ScNi4In (F-43m) / r²SCAN / absorption cross section per particle volume (C_abs/V) for a small sphere immersed in water, 400 to 700 nm 18 μm²/μm³ / absorption cross section per particle volume (C_abs/V) for a small sphere immersed in water, 700 to 1350 nm 4.1 μm²/μm³
Li4CaIn8 (I4/mmm) / r²SCAN / nearest-neighbour Li–In distance 2.88 angstrom / nearest-neighbour Ca–In distance 3.33 angstrom
MgKHBr2 (P4/mmm, tetragonal) / HSE06 / calculated band-gap energy 3.87 eV
Pt3Rh2Se10 (P-3m1) / r²SCAN+rVV10 / interband contribution to ε_2 at 0.5 eV 76 / interband contribution to ε_2 at 0.75 eV 32 / interband contribution to ε_2 at 1 eV 29 / interband contribution to ε_2 at 1.25 eV 20 / interband contribution to ε_2 at 1.5 eV 24 / interband contribution to ε_2 at 2 eV 21
Co6Hf5Sc (Cmmm, orthorhombic) / r²SCAN / ρλ product along the least favorable axis 18.9 ×10⁻¹⁶ Ω m² / degree of spin polarization of the current 65 %
BiCuSe3 (C2/m) / r²SCAN+rVV10 / reflectivity for light of wavelength 450 nm 40 % / reflectivity for light of wavelength 550 nm 40 % / reflectivity for light of wavelength 633 nm 40 % / reflectivity for light of wavelength 650 nm 40 %
BaY2CuO5 (Pnma) / r²SCAN+U / absolute value of eQV_zz/h at the copper nucleus 71.6 MHz / highest NQR transition frequency for Cu 35.8 MHz
AlInNi6 (P4/mmm, tetragonal) / r²SCAN / shear modulus 83.6 GPa / Young's modulus 218 GPa / Poisson ratio 0.30 / calculated density 8.69 g/cm³ / bulk modulus 186 GPa / A^U 1.3